{"compound": "W(110) (clean surface)", "system": "surface W atom (bonded to H and 10 W, and to 2 C of the adsorbate; 0.1 Å above the adsorbate-free surface's top heavy atom) beside reacted ZnEt2 (split into C2H5Zn (on W) and C2H5 (on W)), coverage 0.88 per nm²", "method": "r²SCAN ΔSCF on r²SCAN+rVV10 geometries", "remark": "its lab check passed, but had no case like this; other products may be lower", "core-level W 4f7/2 binding energy (from the Fermi level, calibrated to one measured line) [eV]": 31.35, "core-level W 4f7/2 binding-energy shift (relative to the substrate's own line) [eV]": -0.04, "initial-state part of the W 4f7/2 shift (relative to the substrate's own line) [eV]": 0.00, "final-state (screening) part of the W 4f7/2 shift (relative to the substrate's own line) [eV]": -0.04}